Within GGA-PBE, ZrTi5N4O6 in Cm ((001) plane strained biaxially by +0.5%) is found to have a hole mass (harmonic mean over directions) of 0.874 m_e, an energy relative to the unstrained cell of 0.557 meV/atom and a mean in-plane stress, positive in tension of 1.802 GPa. Li7NbO6 in R3 (+2% (0001) biaxial strain, out-of-plane dimension fixed) was studied in r²SCAN, where its hole mass (harmonic mean over directions) equals 1.271 m_e. Within GGA-PBE, GaAl4Sb5 in R3m is found to have a hole mass (harmonic mean over directions) of 0.114 m_e. Within GGA-PBE, ZrGeO4 in I-4m2 (remark: doubtful) is found to have a hole mass (harmonic mean over directions) of 5.601 m_e. Sn3SiO8 in Cmmm was studied in GGA-PBE, where its hole mass (harmonic mean over directions) equals 1.582 m_e. TlScTi2S6 in Pmm2 was studied in GGA-PBE, where its hole mass (harmonic mean over directions) equals 0.661 m_e. Within GGA-PBEsol, lead zirconate titanate 50/50 (Pb2ZrTiO6) in I4/m is found to have a hole mass (harmonic mean over directions) of 0.644 m_e. Within PBE+D3, rocksalt zinc monoxide in Fm-3m (remark: doubtful) is found to have a hole mass (harmonic mean over directions) of 0.762 m_e. In the lab, ZnO (wurtzite, P63mc) shows a hole mass of 0.59 m_e. GeTi3O8 in C2 was studied in PW91 (remark: doubtful), where its hole mass (harmonic mean over directions) equals 1.500 m_e. Ge2NF in Aem2 was studied in GGA-PBEsol (remark: doubtful), where its hole mass (harmonic mean over directions) equals 0.641 m_e. In2GaAlN4 in P3m1 ((0001) plane strained biaxially by +1%) was studied in MS2, where its hole mass (harmonic mean over directions) equals 0.280 m_e. Within GGA-PBEsol, Al3PAs2 in Cmc2_1 is found to have a hole mass (harmonic mean over directions) of 0.338 m_e.